{"formula": "amorphous Si3N4 with 4.3 NH2 and 4.3 NH per nm²", "case": "etch step (*N)3Si(NH2) + HF(g) → (*N)2SiF(NH2) + *NH (HF breaking the Si-N back bond), at the Si that starts bonded to N at 1.73, N at 1.73, N at 1.79 and N at 1.79 Å, whose 1.79 Å bond breaks, 1.16 nm² cell", "xc": "r2SCAN+rVV10", "remark": "one patch of a glass that a learned potential made; one site of one small amorphous model; the surface is metastable, as it has a lower form", "slab valence band maximum (VBM) including surface states, relative to vacuum, before reaction [eV]": -4.52, "E_LUMO − E_vac of the slab before reaction [eV]": -0.78}
{"formula": "InGaZnO₄ in the amorphous state", "case": "Zn atom (with a share of the trapped electrons; neighbours O at 1.89, 1.98 and 2.00 Å; nearest metal In at 2.68 Å; 2.27 Å from the defect) at an O vacancy holding one H (charge -1; as H on metal; the missing O was bonded to 1 In, 1 Ga and 2 Zn; nearest metals Ga at 2.0 Å, In at 2.1 Å, Zn at 2.3 Å, Zn at 2.4 Å and In at 3.6 Å)", "xc": "r2SCAN ΔSCF", "remark": "not checked against measurements; a learned potential made the glass; it may ionize in a larger cell; metals trap two of the electrons, and in HSE06 such forms are almost never as stable as charge +1; without the cell's charged background, about 0.2 eV higher per unit of positive charge", "Zn 2p core-level binding energy shift relative to the Zn average in the defect-free film [eV]": -0.49}
{"formula": "gas-phase reaction SiCl2(OiPr)2 → SiCl(OiPr)2 + Cl", "xc": "r2SCAN-D4//PBE0-D3(BJ)", "bond dissociation energy at 298 K (as an enthalpy) [kJ mol⁻¹]": 473.5}
{"formula": "gas-phase dissociation ZnMe(NiPr2)⁺ → Zn(NiPr2)⁺ + CH3", "xc": "ωB97M-V//ωB97X-D3(BJ)", "remark": "not checked against measurements; a ground state's spin is unsure", "dissociation energy (T = 0 K) [eV]": 3.23}
{"formula": "CaNiGeH", "sg": "#129", "case": "r2SCAN lattice parameters and atomic positions", "xc": "PBEsol + Boltzmann transport with a constant relaxation time", "remark": "the same calculation in r2SCAN missed its lab check on Hall coefficients for a constant mean free path; so anisotropic that a polycrystal's value can lie far from the mean", "low-field Hall coefficient R0 for H ∥ a at T = 295 K [×10⁻¹⁰ m³/C]": 2.15, "low-field ordinary Hall coefficient RH at 295 K for B ∥ c [×10⁻¹⁰ m³/C]": -0.869, "orientationally averaged weak-field ordinary Hall coefficient at 295 K [×10⁻¹⁰ m³/C]": 1.15}
{"formula": "In-Ga-Zn oxide (amorphous, 3:1:1 metal atomic ratio)", "case": "O atom (bonded to 1 In, 1 Ga and 2 Zn; 3.94 Å from the defect) at interstitial H (charge -1; as H on metal; nearest metals In at 1.9 Å, In at 1.9 Å, Ga at 2.7 Å, Zn at 3.0 Å and Zn at 3.0 Å)", "xc": "DFT-r2SCAN", "remark": "such values missed their lab check; a learned potential made the glass; usually not the lowest form at this charge; includes a lasting rearrangement of the glass", "nuclear quadrupole coupling constant C_Q of ¹⁷O [MHz]": -3.44, "quadrupolar asymmetry parameter ηQ": 0.55}
{"formula": "wurtzite BeO", "sg": "P63mc", "case": "Sb on Be's site, with the pure elements as reservoirs", "xc": "DFT-HSE06", "remark": "not converged with the cell's size; not checked against measurements", "formation energy (charge -4, Fermi level at VBM) [eV]": 42.72}
{"formula": "α-quartz SiO2", "sg": "P3221", "case": "F on O's site next to Ge on Si's site, charge 0, spin 1/2, about C1 symmetry, nucleus: Ge with 3 O at 1.75 to 1.77 Å, part of the defect and with the most spin", "xc": "r2SCAN on HSE06 geometries", "remark": "the isotropic part lacks core polarization", "⁷³Ge Fermi contact hyperfine interaction [MHz]": -706, "⁷³Ge dipolar hyperfine constant T (A∥ = a_iso + 2T) [MHz]": -21.2}
{"formula": "neutral aqueous hydrolysis of the Si–O linkage in a Si(NHSiH₃)(OSiH₃)(OH)-OSiH₃ cluster representing silicon oxynitride", "case": "neat H₂O, associative path, 3 added explicit H₂O", "xc": "r2SCAN-D4/SMD//B3LYP-D4", "remark": "this method missed its lab check", "maximum Gibbs energy rise from the reactants or any minimum to a later transition state at 25 °C [kJ mol⁻¹]": 69.0, "log10 of the Eyring rate constant per bond (s⁻¹) in pure water at 25 °C": 0.7}
{"formula": "substitutional nitrogen impurity (N_O) in amorphous In-Ga-Zn-O of composition In:Ga:Zn = 2:3:1", "case": "at an O site with original bond lengths of 1.84 and 1.85 Å (Ga–O) and 2.16 Å (In–O)", "xc": "HSE06 (relaxed in HSE06)", "remark": "a learned potential made the glass; not checked against measurements, and a related check on crystals missed; one site in one model", "defect correlation energy U_eff [eV]": 0.89}
{"formula": "Ru(0001)-(2×2) with 0.25 ML of O in hcp sites", "case": "surface O atom (bonded to 3 Ru, and to Si of the adsorbate; 0.1 Å above the adsorbate-free surface's top heavy atom) beside intact adsorbed SiH2I2, θ = 0.99 nm⁻²", "xc": "r2SCAN+rVV10", "remark": "at best metastable, as a reacted form is lower", "d_O-Ru [Å]": 2.10, "O–Si bond length to the adsorbate [Å]": 1.81}
{"formula": "sinoite (Si₂ON₂)", "case": "tantalum substituting for silicon (Ta_{Si})", "xc": "DFT-HSE06", "remark": "this charge state isn't settled", "minimum Ta–O interatomic distance in charge state -4 [Å]": 1.96, "displacement of Ta from the lattice site in charge state -4 [Å]": 0.77}
{"formula": "IrSi", "sg": "#62", "case": "anti-site disordering, S_LRO = 0.90, versus 1 for the ordered crystal and 0 for random site occupancy", "xc": "LDA on PBEsol geometries", "remark": "a cell changed shape, which a film might not allow", "DOS at EF [states/(eV atom)]": 0.31, "energy per atom relative to the perfect crystal [eV atom⁻¹]": 0.102}
{"formula": "diamond (C)", "case": "molybdenum on a lattice site (Mo_{C}), spin-polarized, total moment 2 μB at charge state 0 and 1 μB at charge state -1", "xc": "DD-r2SCAN", "mass-weighted atomic displacement between the relaxed 0 and -1 charge states [amu^½ Å]": 0.18, "largest atomic displacement between the 0 and -1 charge states [Å]": 0.01}
{"formula": "alpha-Al2O3", "sg": "R-3c", "case": "Ag on Al's site, charge -2, Ag relaxed off the site, no free-carrier scattering, averaged over directions", "xc": "PBEsol (partly with r2SCAN force constants) + T-matrix and Boltzmann transport", "remark": "the same calculation in r2SCAN missed its lab check on dopants that give free carriers; the defect's scattering is probably a little low; may not be converged in the phonon mesh", "300 K lattice thermal conductivity at a defect density of 1E17 cm-3 [W/(m K)]": 36.4, "phonon thermal conductivity at 300 K and a defect density of 1 × 10¹⁸ cm⁻³ [W/(m K)]": 36.1, "κph (T = 300 K, n_def = 1 × 10¹⁹ cm⁻³) [W/(m K)]": 33.8, "lattice thermal conductivity κL (300 K, 1e20 defects/cm³) [W/(m K)]": 24.1, "κL at 300 K with 1 × 10²¹ defects/cm³ [W/(m K)]": 10.2}
{"formula": "EI fragmentation Pb(OH)₂ + e⁻ → [OH]⁺ + Pb(OH) + 2e⁻ (gas phase)", "xc": "CCSD(T)//ωB97X-D3(BJ)", "remark": "not checked against measurements", "Eth (thermochemical, 0 K) [eV]": 16.37}
{"formula": "monoclinic Ga₂O₃", "case": "vacancy-assisted diffusion of substitutional germanium on gallium sites, path: the lowest for long-range travel along one line, charge -2", "xc": "DFT-HSE06", "remark": "not checked against measurements", "minimum eigenvalue of ΔPij = Pij(saddle) − ⟨Pij(ground state)⟩, averaged over orientations, P being the elastic dipole tensor (positive for expansion) [eV]": -8.1, "middle eigenvalue of ΔP = P_saddle − ⟨P_ground state⟩, with ⟨ ⟩ the average over orientations (positive for lattice expansion) [eV]": -4.9, "max. principal value of the migration dipole tensor, transition state minus orientational average of the ground state (> 0 for expansion) [eV]": 10.7}
{"formula": "cuprite Cu₂O", "case": "complex formed by the hydrogen interstitial and the hydrogen interstitial (Hᵢ–Hᵢ), charge 0, C1 symmetry, local vibrational mode: the 2nd highest of 6 found about its light atoms, mainly a stretch of Cu-H", "xc": "HSE06 at r2SCAN's lattice", "remark": "the structure may be metastable in r2SCAN; the defect has a further local mode, which wasn't calculated; rough, as the stretch pulls hard on its neighbours", "mode frequency (harmonic) [cm^-1]": 1682}
{"formula": "gas-phase dissociative electron attachment e⁻ + MoCp(CO)2 → MoCp(CO)⁻ + CO", "xc": "r2SCAN-D4//ωB97X-D3(BJ)", "remark": "not checked against measurements; a ground state's spin is unsure", "Eth (thermochemical, 0 K) [eV]": 1.47}
{"formula": "gaseous MoO2F", "case": "name: fluorodioxomolybdenum", "xc": "binary-encounter-Bethe (BEB) theory on Hartree-Fock orbitals with an ωB97M-V threshold", "remark": "not checked against measurements; Hartree-Fock's electronic state may differ from DFT's", "total electron ionization (EI) cross-section maximum [Å²]": 7.11, "electron energy at the peak of the ionisation cross section [eV]": 104}
{"formula": "AlSb", "sg": "F-43m", "case": "Ge on Al's site, charge +1, no free-carrier scattering, 1e20 defects/cm³", "xc": "PBEsol (partly with r2SCAN force constants) + T-matrix and Boltzmann transport", "remark": "the same calculation in r2SCAN missed its lab check on dopants that give free carriers; the defect's scattering is probably a little low", "⟨τph-def⁻¹⟩ at 0.5 THz [ns⁻¹]": 0.016, "⟨τph-def⁻¹⟩ at 1 THz [ns⁻¹]": 0.39, "⟨τph-def⁻¹⟩ at 1.5 THz [ns⁻¹]": 6.2, "⟨τph-def⁻¹⟩ at 2 THz [ns⁻¹]": 21, "⟨τph-def⁻¹⟩ at 3 THz [ns⁻¹]": 5.9}
{"formula": "transition state of the gas-phase reaction HCl + Si(OH)3(Si(OH)3) → SiH(OH)3 + SiCl(OH)3", "case": "singlet path; second reactant: a molecular model of an oxygen vacancy, which is an Si-Si bond; surface modeled: silica", "xc": "ωB97X-D3(BJ)", "length of the forming Si–Cl bond [Å]": 3.01, "Mayer bond order of the developing silicon–chlorine bond": 0.18}
{"formula": "peroxo species hosting self-trapped holes (charge state +2) in amorphous In-Ga-Zn-O (cation composition 1:3:6)", "case": "on atoms no more than a few Å from an O site at the VB top that originally had 1.87 Å, 1.91 Å and 1.92 Å bonds to Zn", "xc": "HISS", "remark": "a learned potential made the glass; not checked against measurements, and a related check on crystals missed; a single hole may be bound too weakly; one site in one model", "defect correlation energy U_eff [eV]": 0.08}
{"formula": "gaseous HfMeF⁻", "case": "anion of: fluoro(methyl)hafnium", "xc": "ωB97M-V//ωB97X-D3(BJ)", "spin multiplicity of the lowest electronic state": 2}
{"formula": "Ta", "sg": "#229", "case": "substitutional Ga on the Ta site at the maximum of the generalized stacking fault energy (GSFE) curve for 1/2[1-11] slip on the (110) plane", "xc": "DFT-r2SCAN", "remark": "not checked against measurements", "segregation energy at the site closest to the fault plane (negative = bound) [eV]": -0.174, "change in fault energy per 1% of sites, estimated for a dilute random solid solution [mJ/m²]": -2.9}
{"formula": "gas-phase EI fragmentation pathway MoH₄ + e⁻ → MoH₃ + H⁺ + 2e⁻", "xc": "r2SCAN-D4//ωB97X-D3(BJ)", "remark": "not checked against measurements", "Eth (thermochemical, 0 K) [eV]": 16.10}
{"formula": "baddeleyite-type HfO₂", "case": "complex formed by silicon substituting for hafnium and the oxygen self-interstitial (Si_{Hf}–Oᵢ), charge state +1, 3-fold coordinated O site, C1 symmetry", "xc": "HSE06 at r2SCAN's lattice", "O–O bond length at the defect [Å]": 1.309, "⟨d(Si–O)⟩ over 2 O neighbors of the defect Si [Å]": 1.753}
{"formula": "reactant-complex minimum on the gas-phase potential energy surface for the addition MoO₂Cl₂ + HCHO → Mo(HCOO)(OH)Cl₂", "case": "S = 0", "xc": "ωB97X-D3(BJ)", "relative entropy at 298 K and 1 bar (vs. separated reactants) [J/(mol K)]": -144.9, "bond length d_Mo–O of the additional bond between the two reacting species [Å]": 2.56, "Mayer bond index of the additional Mo–O bond joining the two reactants": 0.19, "total Hirshfeld charge of the reactant 1 fragment [e]": -0.14}
{"formula": "polar orthorhombic (Pca21) HfO₂ with Nb on 12.5% of the cation sites and N on 6.25% of the anion sites", "case": "cell and ions relaxed to zero stress, single Hf₂₈Nb₄O₆₀N₄ SQS cell, single-domain state, 1 along the long axis, 3 along P measured from the fluorite phase", "xc": "DFT-PBEsol", "remark": "not checked against measurements", "piezoelectric charge coefficient (d33) [pm/V]": -1.2, "piezoelectric charge coefficient (d31) [pm/V]": -3.4, "piezoelectric charge coefficient (d32) [pm/V]": -1.9, "piezoelectric charge coefficient (d15) [pm/V]": -4.0, "piezoelectric charge coefficient (d24) [pm/V]": 8.0, "d33,f of a substrate-clamped film along the c axis [pm/V]": -2.86}
{"formula": "gaseous InMe(NH2)⁺", "case": "cation of: amido(methyl)indium", "xc": "ωB97M-V//ωB97X-D3(BJ)", "spin multiplicity of the lowest electronic state": 1}
{"formula": "gas-phase reaction cyclo[CH(CH3)CH2CH2CH2CH2CH2] → cyclo[C(CH3)CH2CH2CH2CH2CH] + H2", "xc": "ωB97M(2)//PBE0-D3(BJ)", "remark": "not checked against measurements", "ΔrH(298 K) [kJ mol⁻¹]": 118.3}
{"formula": "electron-impact cracking of LaOF gas to LaO⁺ + F + 2e⁻", "xc": "ωB97M-V//ωB97X-D3(BJ)", "remark": "not checked against measurements", "Eth (thermochemical, 0 K) [eV]": 11.32}